Simulation summary

At the DFT (PBEsol) level, the Co3Zn(11-20) surface [P-6m2] (7.5-Å-thick slab) shows a computed band gap E_g of 0.00 eV.

According to HSE06 hybrid DFT, the Rh5CuAl6(001) surface [Immm] (6.4-Å-thick slab) has a computed band gap E_g of 0.00 eV.

At the r2SCAN meta-GGA level, spinel tin nitride [Fd-3m] shows a computed band gap E_g of 0.93 eV. In experiments on Sn3N4 (Fd-3m), the band gap is 1.6 eV (γ, spinel, direct, approximate).

At the DFT-LDA level, the MoCoNi2Si5(100) surface [Imm2] (7.6-Å-thick slab) shows a computed band gap E_g of 0.00 eV.

According to HSE06 hybrid DFT, FrGaSSe [P-1] has a computed band gap E_g of 3.55 eV.

According to HSE12s, the (110) surface of La8PtAu2 [C2/m] (15.0 Å film) has a computed band gap E_g of 0.00 eV.

According to HSE06 hybrid DFT, the ordered PdGe0.5Si0.5(110) surface [P4mm] (14.5-Å-thick slab) has a computed band gap E_g of 0.00 eV.

According to optB86b-vdW, ZrTaNbMoS8 [Pmm2] has a computed band gap E_g of 0.00 eV.

According to HSE06 hybrid DFT, Ni4BC [I422] has a computed band gap E_g of 0.00 eV.

At the HSE06 hybrid DFT level, the ordered FrBr0.4I0.6(110) surface [C2/m] (5.1-Å-thick slab) shows a computed band gap E_g of 4.17 eV.

According to HSE06 hybrid DFT, hafnia [C2/m] has a computed band gap E_g of 6.25 eV. In the lab, HfO2 (amorphous) shows a band gap of 5.7 eV (electron energy loss spectroscopy).

At the HISS level, the (10-10) surface of CaVGe3 [P63/mmc] (15.9 Å film) shows a computed band gap E_g of 0.00 eV.